{"formula": "beta-Ga2O3", "sg": "C2/m", "case": "Li on Ga's site next to Si on Ga's site, charge +1, spin 1, on the Ga site with 4 O at a mean 1.84 Å and the Ga site with 4 O at a mean 1.84 Å, about C1 symmetry, nucleus: Ga with 4 O at 1.82 to 1.90 Å, 3.52 Å from the atom with the most spin", "xc": "r2SCAN on HSE06 geometries", "quadrupole coupling eQVzz/h of ⁶⁹Ga [MHz]": -22.5, "net spin on the atom (in its Voronoi cell) [electrons]": -0.007}
{"formula": "O vacancy plus added SH near the interface between amorphous HfO₂ and the amorphous In₂O₃ beneath it", "case": "within non-crystalline In₂O₃, 0.6 Å from interface no. 1", "xc": "HSE06", "remark": "one site in one model; a lower state of another sort isn't counted; a lower structure may be missing; the passivant doesn't stay bonded at the defect; includes a wider rearrangement of the stack; its depth differs with its charge; not checked against measurements", "binding energy (positive if bound) relative to a free SH radical (Fermi level at the VBM of amorphous In2O3) [eV]": 7.98, "binding energy (positive if bound) relative to a free SH radical (Fermi level at mid-gap of amorphous In2O3) [eV]": 3.91}
{"formula": "amorphous In-Ga mixed oxide with a molar In-to-Ga ratio of 2:1", "case": "O atom (bonded to 3 In and 1 Ga; 3.65 Å from the defect) at interstitial H (charge +1; as a hydroxyl; nearest metals In at 2.5 Å, In at 2.7 Å, In at 2.7 Å, In at 2.8 Å and In at 2.9 Å)", "xc": "LAK on r2SCAN geometries", "remark": "such values missed their lab check; a learned potential made the glass; the sign means little, as η is near 1", "quadrupole coupling C_Q of ¹⁷O [MHz]": 2.72}
{"formula": "monoclinic (P21/c) ZrO2 with Al on 12.5% of the cation sites and compensating vacancies on 3.12% of the O sites, with the dopants clustered on neighbouring sites", "case": "stress-free, Zr28Al4O62 cell", "xc": "r2SCAN+rVV10", "mean Bader charge of Al [e]": 2.59, "mean Bader charge of Zr [e]": 2.67, "mean Bader charge of O [e]": -1.38}
{"formula": "reaction in water of the OH⁻ anion with the silicon nitride model compound SiF₃-NHSiH₃ to break the Si–N bond", "case": "4 extra explicit H2O, [etchant] = 1 M, associative pathway", "xc": "LC-ωPBE-D3(BJ)/SMD//B3LYP-D4", "remark": "this method missed its lab check", "Gibbs energy of the reactant complex relative to the separated reactants (25 °C) [kJ/mol]": 12.8, "Gibbs energy of the first intermediate relative to the separated reactants (adduct, 25 °C) [kJ/mol]": -72.3, "Gibbs energy of the second transition state relative to the separated reactants (H transfer, 25 °C) [kJ/mol]": -17.8, "Gibbs energy of the second intermediate relative to the separated reactants (adduct, 25 °C) [kJ/mol]": -23.9, "Gibbs energy of the third intermediate relative to the separated reactants (adduct, 25 °C) [kJ/mol]": -36.5, "Gibbs energy of the product complex relative to the separated reactants (25 °C) [kJ/mol]": -94.3}
{"formula": "amorphous In-Zn mixed oxide with a molar In-to-Zn ratio of 1:5", "case": "Zn atom (bonded to 4 O; 3.48 Å from the defect) at an O vacancy (charge +2; the missing O was bonded to 1 In and 3 Zn; nearest metals Zn at 2.2 Å, In at 2.3 Å, Zn at 2.3 Å, Zn at 2.5 Å and Zn at 3.3 Å)", "xc": "LAK on r2SCAN geometries", "remark": "such values missed their lab check; a learned potential made the glass; the sign means little, as η is near 1", "quadrupole coupling C_Q of ⁶⁷Zn [MHz]": 11.2}
{"formula": "amorphous InGaZnO₄ generated with a cooling rate of 3 K/ps", "case": "O atom (of those within 4 Å) whose 1s level changes most at an O vacancy (charge 0)", "xc": "r2SCAN with a full core hole", "remark": "such values missed their lab check; a learned potential made the glass; some sites may ionize in a larger cell; some sites include a lasting rearrangement of the glass", "scatter (1σ) of the shift of the centroid of the O K-edge absorption (over 31 sites) [eV]": 0.21, "shift of the centroid of the O K-edge absorption (relative to the same atom without the defect, mean over the 5 sites where it's bonded to 1 In and 2 Ga) [eV]": 0.10, "shift of the centroid of the O K-edge absorption (relative to the same atom without the defect, mean over the 6 sites where it's bonded to 1 In, 1 Ga and 1 Zn) [eV]": -0.06}
{"formula": "niobium incorporated at one Al lattice site 5.7 Å beneath the NiAl(100) surface (Al-terminated)", "xc": "BEEF-vdW on rescaled rev-vdW-DF2 geometries", "remark": "the same calculation in rev-vdW-DF2 missed its lab check on pure metals; the clean slab may be magnetic", "substitution energy (Nb taken from solid Nb, Al returned to solid Al) [eV]": 1.69}
{"formula": "amorphous In-Ga oxide (In:Ga = 1:5)", "case": "In atom (bonded to 6 O; 3.71 Å from the defect) at an O vacancy (charge 0; the missing O was bonded to 3 Ga; nearest metals Ga at 1.4 Å, Ga at 1.6 Å, Ga at 2.8 Å, Ga at 3.2 Å and Ga at 3.4 Å)", "xc": "r2SCAN", "remark": "such values missed their lab check, which had only other elements; a learned potential made the glass", "quadrupole coupling C_Q of ¹¹⁵In [MHz]": 108, "field-gradient asymmetry η": 0.50}
{"formula": "gaseous SeCl(NHtBu)⁻", "case": "doublet, in loosely held pieces, anion of: (tert-butylamido)chloroselenium", "xc": "ωB97X-D3(BJ)", "Se-Cl distance [Å]": 4.490, "Se-N distance [Å]": 1.769}
{"formula": "amorphous HfO₂ with a surface OH density of 6.7 nm⁻²", "case": "S atom (bonded to 4 F) of intact adsorbed SF4, θ = 0.84 nm⁻²", "xc": "HSE06 ΔSCF on r2SCAN+rVV10 geometries", "remark": "its lab check passed, but had no case like this; one small patch, and a learned potential made the glass; less sure, as electrons probably drifted into a level that the hole pulls down; functionals disagree widely", "core-level S 2p3/2 binding energy (from the vacuum level of the adsorbate-free surface, calibrated to one measured line) [eV]": 175.62}
{"formula": "WSe₂ (2H polytype, P63/mmc) containing 5.0×10²⁰ Br atoms per cm³ on 1.56% of its Se lattice sites", "case": "layered crystal in bulk form, neutral dopant superlattice, r2SCAN+rVV10 cell parameters of the undoped host, SOC excluded", "xc": "LAK on r2SCAN+rVV10 geometries", "remark": "the same calculation in HSE06 missed its lab check", "calculated change in the band gap on doping (between the host-like band edges) [eV]": -0.044}